We ran r2SCAN on Ba2La2NiAs4 [P63/mmc] and found that its enthalpy of formation is -1.3 eV atom⁻¹.
We ran r2SCAN on SrAl₂Sb₂O₇ [R32, no. 155] and found that its enthalpy of formation is -2.5 eV atom⁻¹.